Simulation summary

Within DFT (LDA), ordered Sn0.375Ge0.25Si0.375 (#156) is found to have a DOS near EF (about ±0.2 eV) of 0.182 states/eV per atom. Within DFT (r2SCAN), LuO8V2Y (#82) is found to have a density ρ of 5.914 g/cm3, an average nearest-neighbor distance of 1.824 angstrom, a cell parameter a of 4.999 angstrom, a c-axis length of 11.10 angstrom and a mean Lu-site bond distance (CN = 8) of 2.329 angstrom. Within PET-OMAD-S (machine-learned potential), Be3SeTe3Zn (#6) ((100) biaxial strain, ε = -1%) (remark: without LO-TO splitting) is found to have a top zone-centre optical mode of 532 cm^-1. Within HLE16, K3NaSe4Zr (#215) is found to have an electron effective mass m* of 4.04 mₑ.